Q: What does r²SCAN give for the Σ9 (111)/(-1-15)[1-10] asymmetric tilt grain boundary in bcc W (remark: this method missed its lab check)?
A: The GBE is 2.903 J m-2 and the excess volume divided by interface area, δV is 0.33 angstrom.

Q: What does r²SCAN give for one added water molecule (whole or as two hydroxyls) in amorphous In-Ga-Zn oxide (In:Ga:Zn = 3:2:1) (at a site beside a void where it rests at charge 0 as two hydroxyls, with O bonded to Ga at 1.96 Å, In at 2.11 Å, and O bonded to Ga at 2.01 Å, Zn at 2.15 Å, In at 2.28 Å, Fermi level at the conduction band minimum, against water vapour) (remark: a learned potential made the glass; not checked against measurements, and a related check on crystals missed; without dispersion; one site in one model)?
A: The energy required to form the defect in charge state 0 is -1.54 eV.

Q: What does rev-vdW-DF2 give for solid Ti2(OiPr)4Cl4 (molecular crystal, space group P21/c, 2 formula units per primitive cell)?
A: The mean Ti–Cl bond distance is 2.270 angstrom, the mean Ti–O bond distance is 1.936 angstrom, the mean bridged Ti-Ti distance is 3.227 Å, the shortest intermolecular H···H distance is 2.17 angstrom, the shortest intermolecular d(C···H) is 2.80 angstrom and the shortest intermolecular d(Cl···H) is 2.85 angstrom.

Task: estimate the r2SCAN + T-matrix and Boltzmann transport result for a B-on-Al substitution (B_Al) in AlSb (#216) (neutral, 1e20 defects/cm³) (remark: this method missed its lab check).
Answer: lattice thermal conductivity κL at 300 K in the mass-only approximation for defect scattering 59.1 W/(m K) and κ_lat at 300 K with the defect modeled as a pure force-constant perturbation 35.9 W/(m K)

Task: estimate the rev-vdW-DF2 on r2SCAN+rVV10 geometries result for one Ne atom in hydrogenated amorphous silicon carbonitride (a-SiCN:H, 39 at.% H, Si₃₆N₂₂C₂₈H₅₄ cell) (at one cell's lowest site, centred 2.67 Å from the nearest atom of the undisturbed glass, closest contact Ne to H 2.67 Å) (remark: not checked against measurements; the glass is a bond-switching model).
Answer: gas insertion energy E_ins (w.r.t. the free gas, negative for binding) -0.11 eV

Task: estimate the rev-vdW-DF2 result for the transition-state structure for O diffusing into the Rh(111) slab (the most weakly bound atom of an adsorbed layer of 10.6 O atoms/nm² (6 per cell), with the others left on the surface, between its most stable site up to 2.15 Å deep and that 2.15 to 4.3 Å deep).
Answer: frozen-host vibration frequency of the oxygen atom for the softer of its two modes transverse to the path 601 1/cm and O vibrational frequency (higher of two transverse modes, frozen lattice) 735 1/cm

Task: estimate the r2SCAN-D4//PBE0-D3(BJ) result for the gas-phase reaction InMe2(NEt2) → InMe2 + NEt2 (remark: not checked against measurements).
Answer: enthalpy of bond dissociation at 298 K 232.2 kJ mol⁻¹

Task: estimate the harmonic transition-state theory on RPBE//rev-vdW-DF2 result for dissociation of adsorbed CH₂C into adsorbed CHC and an adsorbed H atom on Al-terminated γ-TiAl(110).
Answer: log10 of the forward rate coefficient in s⁻¹ at 200 °C 5.7, log10 of the forward rate coefficient in s⁻¹ at 300 °C 6.9, log10 of the forward rate coefficient in s⁻¹ at 400 °C 7.7 and 300 °C reverse rate constant per site at unit coverages, log10(k/s⁻¹) 4.1

Q: What does HSE give for a Fe interstitial defect (Feᵢ) in monoclinic HfO₂ (#14) (charge +1, spin 3/2, about Ci symmetry, nucleus: Fe with 4 O at 2.01 to 2.04 Å and 2 Hf at 2.48 Å, part of the defect and with the most spin) (remark: transition-metal guests' couplings missed their lab check; the orbital term is left out, and may be large)?
A: The ⁵⁷Fe hyperfine coupling constant A1 (principal values A1, A2, A3 in order of increasing magnitude) is -9.12 MHz, the intermediate-magnitude eigenvalue of the iron-57 hyperfine A-tensor is -15.4 MHz, the largest-magnitude principal component of A(⁵⁷Fe) is -37.8 MHz and the core-polarization contribution to the ⁵⁷Fe isotropic hyperfine coupling constant is -31.6 MHz.

Q: What does DD-r2SCAN give for a Pt-on-Si substitution (Pt_Si) in 4H-SiC (on the hexagonal site of Si, net spin 2 μB at charge 0 and 3 μB at charge -1) (remark: the spin is unsure; such barriers missed their lab check, and real ones can be far lower)?
A: The electron capture barrier Eb (classical, CCD, initial charge state q = 0) is 1.42 eV, the ΔEb for e⁻ capture (Marcus), initial charge state 0 is 1.65 eV and the Marcus hole-capture barrier, q = -1 is 1.93 eV.

Task: estimate the r2SCAN-D4//ωB97X-D3(BJ) result for the gas-phase dissociation MoCpH(CO)2 → MoH(CO)2 + Cp (remark: not checked against measurements; a ground state's spin is unsure).
Answer: bond dissociation energy (BDE) at 0 K 4.09 eV

Task: estimate the r²SCAN result for an O vacancy near the interface of amorphous Al2O3 on amorphous InGaZn4O7 (2.1 Å into the amorphous Al2O3 from interface 2, at a site bonded to 3 Al) (remark: one site in one model; a nearby site is lower; a lower state of another sort isn't counted; not converged with the cell's size; a lower structure may be missing; the same calculation in HSE06 missed its lab check).
Answer: disproportionation energy U_eff for 2 D^q → D^(q+1) + D^(q−1), q = +1 -1.29 eV

Q: What does GGA-PBEsol give for a single Al adatom at an Ge-substituted A-type step of Al(111), with every second edge atom replaced by Ge (remark: the adatom is metastable, as it's lower once it enters or rearranges the surface; the added element's arrangement is assumed)?
A: The energy change for attachment to the step from the lower terrace, relative to the terrace site is -0.582 eV.

Q: What does r²SCAN give for an O vacancy near the interface of amorphous Al2O3 on amorphous InGa3Zn2O8 (4.0 Å into the amorphous Al2O3 from interface 2, at a site bonded to 3 Al, Fermi level at the VBM of amorphous InGa3Zn2O8, against O2 molecules) (remark: one site in one model; not checked against measurements)?
A: The formation energy of the +1 charge state is 4.29 eV and the formation energy of the 0 charge state is 6.32 eV.

Q: What does ωB97X-D3(BJ) give for gaseous FeI3⁻ (quintet, anion of: iron triiodide)?
A: The Hirshfeld charge of the iron atom is 0.14 e, the charge on each iodine atom by Hirshfeld partitioning is -0.38 e, the Hirshfeld spin population on the Fe atom is 3.59 and the Hirshfeld atomic spin population of each I is 0.14.

Q: What does HSE give for a vacancy of Ga next to interstitial H in zinc-blende GaAs (F-43m) (charge 0, spin 1, about Cs symmetry, nucleus: As with 3 Ga at 2.44 to 2.46 Å, with the most spin, mean of 2 alike) (remark: the ground state is unsure)?
A: The arsenic-75 quadrupolar coupling constant CQ is 80.6 MHz, the η is 0.24, the Voronoi atomic spin population ρ is 0.446 electrons, the s-orbital spin population in the atom's PAW sphere is 0.018 electrons and the l = 1 component of the spin population in the atom's PAW sphere is 0.230 electrons.